InRuLa (space group C2/m)
functional: r2SCAN
λ_dip (reflectance): 690 nm
reflectance R(λ_dip): 44 %

Y6AsS5 (space group C2/m)
functional: r2SCAN
λ_dip (reflectance): 450 nm
reflectance R(λ_dip): 5 %

Ga2Zn4Sc (space group Cmmm)
functional: r2SCAN
λ_dip (reflectance): 650 nm
reflectance R(λ_dip): 59 %

Sc5NbN6 (space group C2/m)
functional: r2SCAN
λ_dip (reflectance): 600 nm
reflectance R(λ_dip): 9 %